Computed values

MgInVCl6 (P312) by mBEEF => magnetic moment per atom 0.22 μB/atom
MnFe₄PtNi₂ (#8) by HSE => magnetic moment per atom 2.25 μB/atom
RbCrSe2 (R-3m), (11-20) surface, 5.7 Å film by GGA-PBEsol => magnetic moment per atom 0.54 μB/atom
(100)-oriented stannite Cu₂FeSnS₄ surface, 13.5 Å thick film by r²SCAN (remark: not the ground state) => magnetic moment per atom 0.51 μB/atom
Co2PtNi8 (C2/m), (001) surface, 10.7 Å film by GGA-PBEsol => magnetic moment per atom 0.84 μB/atom
(010)-oriented NiWO₄ surface (#14), 4.7 Å thick film by r²SCAN => magnetic moment per atom 0.33 μB/atom
TlMnSbI₆ (#149) by r²SCAN => magnetic moment per atom 0.56 μB/atom
CrRh₃ (#221) by r²SCAN => magnetic moment per atom 0.41 μB/atom
DyCuAs₂ (#129) by HSE => magnetic moment per atom 1.24 μB/atom
Ni₄Pd (#71) by r²SCAN => magnetic moment per atom 0.69 μB/atom
(11-20)-oriented CoPt₂Ni₂ surface (#160), 7.9 Å thick film by GGA-PBEsol => magnetic moment per atom 0.80 μB/atom
VRhAs, (100)-oriented film, around 12 angstroms thick, outermost arsenic swapped out for antimony by GGA-PBEsol (remark: doubtful) => magnetic moment per atom 0.03 μB/atom